Ti4GaGe7 (No. 5), neutral vacant Ga site, 48-atom cell, from the pure elements by GGA-PBEsol => defect formation energy 1.39 eV
LaCoC (No. 131), neutral vacant C site, 24-atom cell, from the pure elements by r²SCAN+rVV10 => defect formation energy 1.00 eV
MgSc5Ir4(110) slab (No. 123), 4.4 Å film by HISS => theoretical band gap E_g 0.00 eV
MgZr2, film, in (10-11) orientation,, about 14 Å thick, with In for the outermost Mg by HSE06 hybrid DFT => theoretical band gap E_g 0.00 eV
PbSnSe2 (R3m) by LAK => theoretical band gap E_g 0.56 eV
Ra2CaPtO6 (No. 225), neutral Ra antisite on the Ca site, 40-atom cell by GGA-PBEsol => mean density of states in a window of roughly ±0.4 eV centred on E_F 0.652 states/eV per atom
ZrIrPt2 (No. 123), Nb incorporated on the Zr sublattice, 1 in 8 by SG4 => mean density of states in a window of roughly ±0.4 eV centred on E_F 0.508 states/eV per atom
YAsSe (Pnma) by HSE06 hybrid DFT (remark: doubtful: it includes the strain energy of another functional's geometry) => heat of formation -1.66 eV atom⁻¹
Rb2Te5(110) slab (No. 12), 20.2 Å film by rMS-RPBEl (remark: doubtful: it includes the strain energy of another functional's geometry) => specific surface energy 0.05 J m⁻²
CsSrSbBr6(11-20) slab (No. 149), 11.4 Å film by HSE06 hybrid DFT (remark: doubtful: the cells may differ in a second way, such as a distortion that only some of them made, so their differences needn't come from the stated change) => theoretical band gap E_g 3.59 eV
tetradymite-type Bi2Te2Se (No. 166), Sb incorporated on the Bi sublattice, 1 in 14 by HSE06+D3(BJ) => substitution energy E_sub 0.36 eV
γ-silver sulfide iodide, Br incorporated on the I sublattice, 1 in 9 by PET-OMat-S (machine-learned potential) => substitution energy E_sub -0.33 eV
TiNi2Si2 (No. 129) by MACE-MPA-0 (machine-learned potential) => bulk modulus 154 GPa
MgScGa6 (No. 123), Ge incorporated on the Ga sublattice (site 1 of 2), 1 in 24 by PET-MAD-S 1.6 (machine-learned potential) => substitution energy E_sub 0.25 eV
YAuSi(11-20) slab (No. 186), 8.5 Å film by MVS (remark: doubtful) => mean density of states in a window of roughly ±0.2 eV centred on E_F 0.268 states/eV per atom
KIrS2 (P-3m1), (11-20) surface, 3.7 Å film by HSE06 hybrid DFT => specific surface energy 0.77 J m⁻²